(0 0 1)-oriented Nb<sub>2</sub>WMo<sub>2</sub> surface [C2/m, No. 12], 8.2 Å film / LDA / WF 3.8 eV
Pt<sub>2</sub>PbO<sub>4</sub> [P-1, No. 2] / r²SCAN (remark: doubtful) / density of states N(E) averaged over approximately E<sub>F</sub> ± 0.4 eV 0.284 states/eV per atom
O3-NaRhO<sub>2</sub>, neutral Na-site vacancy, 28-atom cell / GGA-PBEsol / net spin magnetisation per cell 0.976 μ_B / maximum local spin moment 0.102 μ_B
TiNbCN [P3m1, No. 156] / GGA-PBE / density of states N(E) averaged over approximately E<sub>F</sub> ± 0.4 eV 0.292 states/eV per atom
Al<sub>8</sub>P<sub>3</sub>As<sub>2</sub>Sb<sub>3</sub> [Pm, No. 6] / vdW-DF-C09 / harmonic mean of the directional hole effective masses 0.248 mₑ
Hg<sub>5</sub>SSe<sub>2</sub>Te<sub>2</sub> [Cm, No. 8], substitutional Bi on the Hg site (next to 3 Se and 1 Te), 1 in 15 / GGA-PBEsol / unit cell dimension a 7.702 Å / b-axis length 4.447 Å / lattice parameter c 18.25 Å / mean dopant-site bond length (CN = 4) 2.890 Å / ΔV/V (per-atom volumes) 2.182 %
(11-20)-oriented Be<sub>3</sub>ZnS<sub>2</sub>Te<sub>2</sub> surface [R3m, No. 160], 3.8 Å film / HSE / CBM depth below vacuum 2.5 eV
HfTiN2 [Pmmn], (010) surface, 4.4 Å film / GGA-PBEsol / WF 2.9 eV